First-principles data

compound	system	method	remark	C_Q(¹⁷O) [MHz]	electric field gradient asymmetry parameter
reduced-density amorphous InGaZnO₄ (ρ = 5.24 g cm⁻³)	O atom (bonded to 2 In and 2 Zn; 3.04 Å from the defect) at an O vacancy holding two H (charge 0; as two H on metals; the missing O was bonded to 2 Ga and 1 Zn; nearest metals Ga at 1.7 Å, Ga at 1.9 Å, Zn at 3.4 Å, In at 3.9 Å and Ga at 4.1 Å)	r2SCAN	such values missed their lab check; a learned potential made the glass	3.75	0.84